{"formula": "RhSi3P3", "sg": "P2_1", "xc": "r2SCAN", "conduction-band effective mass [mₑ]": 0.60}
{"formula": "KAcW2O8", "sg": "C2/m", "xc": "r2SCAN", "W 5d orbital occupancy per atom": 3.1, "VBM-referenced center of mass of the occupied W 5d partial DOS [eV]": -3.78, "O 2p orbital occupancy per atom": 4.8, "VBM-referenced center of mass of the occupied O 2p partial DOS [eV]": -2.04}
{"formula": "V5Fe6Ni", "sg": "Immm", "xc": "r2SCAN", "electric field gradient V_zz at Ni [×10²¹ V/m²]": -1.46, "asymmetry parameter η of the Ni EFG tensor": 0.88, "Ni quadrupolar coupling constant C_Q (absolute value) [MHz]": 5.74, "highest zero-field quadrupole resonance frequency of the Ni nuclei [MHz]": 3.22}
{"formula": "BaCe3S6", "sg": "P2_1/m", "xc": "HSE06", "magnitude of the largest Ce magnetic moment within atomic spheres [μ_B]": 0.97}
{"formula": "K3Mo2O7Br", "sg": "P63/mmc", "xc": "r2SCAN", "Br quadrupolar coupling constant C_Q (absolute value) [MHz]": 4.88, "highest zero-field quadrupole resonance frequency of the Br nuclei [MHz]": 2.44}
{"formula": "Na3AmSb2", "sg": "P-3m1", "xc": "r²SCAN+rVV10", "⟨V_Bader⟩(Na) [Å3]": 10.2, "⟨V_Bader⟩(Am) [Å3]": 26.4, "⟨V_Bader⟩(Sb) [Å3]": 52.9}
{"formula": "Na2Co(CO3)2", "sg": "P-1", "xc": "r²SCAN+U shifted to the HSE06 gap", "n_∞": 1.64, "high-frequency dielectric constant": 2.70, "n(589 nm)": 1.66, "static electronic birefringence": 0.185, "optical birefringence at 589 nm": 0.197, "reciprocal dispersive power": 52}
{"formula": "EuMgNiH4", "sg": "P213", "xc": "r²SCAN+SOC", "spin magnetization μ₀M [T]": 1.05}